Calculated properties

O9 Pb1 Sr3 Ti2 in No. 164, on the lattice of Sr3PbSn2O9 | DFT (PBEsol) | photon energy at which the absorption coefficient reaches 10 μm⁻¹: 2.564 eV | reflectance at 589 nm: 23.45 % | RI at 589 nm: 2.878 | imaginary part of the refractive index at 589 nm: 0.010 | RI at 193 nm: 1.799 | imaginary part of the refractive index at 193 nm: 1.203
Cd3 Hg1 S4 in No. 160, +3% biaxial strain in the (11-20) plane | DFT (r2SCAN) | photon energy at which the absorption coefficient reaches 10 μm⁻¹: 2.529 eV | reflectance at 589 nm: 20.23 % | RI at 589 nm: 2.591 | imaginary part of the refractive index at 589 nm: 0.312 | RI at 193 nm: 2.170 | imaginary part of the refractive index at 193 nm: 1.655
AsF3 in Ama2 | r²SCAN+rVV10 | photon energy at which the absorption coefficient reaches 10 μm⁻¹: 6.243 eV | reflectance at 589 nm: 4.585 % | RI at 589 nm: 1.545 | imaginary part of the refractive index at 589 nm: 0.000 | RI at 193 nm: 2.417 | imaginary part of the refractive index at 193 nm: 0.485
Au1 I3 Zn1 in No. 12 | hybrid DFT (HSE06) (remark: doubtful: the cell's symmetry or starting geometry may have kept it from a lower structure) | photon energy at which the absorption coefficient reaches 10 μm⁻¹: 2.567 eV | reflectance at 589 nm: 20.60 % | RI at 589 nm: 2.638 | imaginary part of the refractive index at 589 nm: 0.237 | RI at 193 nm: 2.415 | imaginary part of the refractive index at 193 nm: 1.262
SiO2 (silicon dioxide) in No. 182 | DFT (r2SCAN) | photon energy at which the absorption coefficient reaches 10 μm⁻¹: 8.504 eV | reflectance at 589 nm: 3.329 % | RI at 589 nm: 1.446 | imaginary part of the refractive index at 589 nm: 0.000 | RI at 193 nm: 1.557 | imaginary part of the refractive index at 193 nm: 0.000 [lab value: SiO2 (amorphous, fused quartz): refractive index 1.47 (approximate)]
Cd5 Mg2 S5 Se2 in No. 8 | hybrid DFT (HSE06) | photon energy at which the absorption coefficient reaches 10 μm⁻¹: 3.603 eV | reflectance at 589 nm: 17.19 % | RI at 589 nm: 2.416 | imaginary part of the refractive index at 589 nm: 0.003 | RI at 193 nm: 2.536 | imaginary part of the refractive index at 193 nm: 1.576
SrAsH in R3m, +1.5% biaxial strain in the (0001) plane | DFT (r2SCAN) | photon energy at which the absorption coefficient reaches 10 μm⁻¹: 2.237 eV | reflectance at 589 nm: 28.40 % | RI at 589 nm: 3.270 | imaginary part of the refractive index at 589 nm: 0.189 | RI at 193 nm: 1.775 | imaginary part of the refractive index at 193 nm: 1.810
Br6 Tl1 V1 in No. 216 | DFT (r2SCAN) | photon energy at which the absorption coefficient reaches 10 μm⁻¹: 1.004 eV | reflectance at 589 nm: 6.533 % | imaginary part of the refractive index at 589 nm: 0.386 | RI at 193 nm: 1.284 | imaginary part of the refractive index at 193 nm: 0.660